Task: estimate the DFT (r2SCAN) result for AuCu2Al (P4/mmm).
Answer: formation energy -0.23 eV/atom

Task: estimate the r2SCAN+rVV10 result for PtMoS₄ (platinum molybdenum sulfide) (C2/m).
Answer: formation energy -0.49 eV/atom

Q: What does AM05 give for Cs₄MoS₄ (cesium molybdenum sulfide) (P-43m)?
A: The formation energy is -1.02 eV/atom.

Task: estimate the SCAN result for PbSiGe₂ (Pmm2) (remark: doubtful: it includes the strain energy of another functional's geometry).
Answer: formation energy 0.20 eV/atom

Q: What does MS-B86bl give for the Sr-Li-Pd compound SrLi₂Pd (Cmcm) (remark: doubtful: it includes the strain energy of another functional's geometry)?
A: The formation energy is -0.29 eV/atom.

Task: estimate the DFT (PBEsol) result for CoPd₇B₄ (cobalt palladium boride) (Amm2).
Answer: formation energy -0.13 eV/atom

Q: What does GAM give for RuNi₂Ge₄ (ruthenium nickel germanide) (R-3m)?
A: The formation energy is -0.03 eV/atom.

Task: estimate the hybrid DFT (HSE06) result for the K-In compound K₂In (P6/mmm).
Answer: formation energy 0.10 eV/atom

Task: estimate the DFT (PBEsol) result for the Y-Fe-Ga compound YFeGa₅ (P4/mmm).
Answer: formation energy -0.45 eV/atom

Task: estimate the DFT (r2SCAN) result for La₃CuHfS₇ (lanthanum copper hafnium sulfide) (P6₃) (remark: doubtful: it relaxed to a cell whose proportions differ from the given one's by over 8%).
Answer: formation energy -2.08 eV/atom

Task: estimate the DFT (LDA) result for Fe5Sn7 (I4mm) (remark: doubtful: it includes the strain energy of another functional's geometry).
Answer: formation energy 0.05 eV/atom

Task: estimate the DFT (r2SCAN) result for ordered Cd₀.₇₅Hg₀.₂₅S₀.₂₅Te₀.₇₅ (R3m) (remark: doubtful: it includes the strain energy of another functional's geometry).
Answer: formation energy -0.33 eV/atom

Task: estimate the vdW-DF-cx result for AgLuTe₂ (silver lutetium telluride) (R-3m) (remark: doubtful: it includes the strain energy of another functional's geometry).
Answer: formation energy -0.76 eV/atom

Q: What does PET-OMat-S (machine-learned potential) give for CeRu₂P₂ (cerium ruthenium phosphide) (I4/mmm)?
A: The formation energy is -1.02 eV/atom.

Task: estimate the PET-MAD-S 1.6+D3(BJ) (machine-learned potential) result for C₂H₄N₄ (Cc).
Answer: formation energy 0.02 eV/atom

Q: What does PET-OMat-S (machine-learned potential) give for the Mn-Fe-Pd-Ni compound MnFe₈Pd₂Ni (Pmm2)?
A: The formation energy is 0.05 eV/atom.